Calculated properties

NaCl-type plutonium bismuthide; r2SCAN+rVV10; net moment: 0.0 μB/atom
Cs2(O2)Cl (No. 12); r2SCAN+rVV10; net moment: 0.2 μB/atom
lead cerium bromide PbCe2Br8 (No. 12); r2SCAN+rVV10; net moment: 0.0 μB/atom
C5H9BCl3CuNO3 (No. 9); r2SCAN+rVV10; net moment: 0.0 μB/atom
nickel gallium boride Ni7GaB2 (No. 139); r2SCAN; net moment: 0.0 μB/atom
thallium silver plutonium chloride TlAgPuCl6 (No. 163); r2SCAN+rVV10; net moment: 0.0 μB/atom
dicobalt nitride (No. 58); r2SCAN; net moment: 0.0 μB/atom
intermetallic Ta3Co5 (No. 63); r2SCAN; net moment: 0.0 μB/atom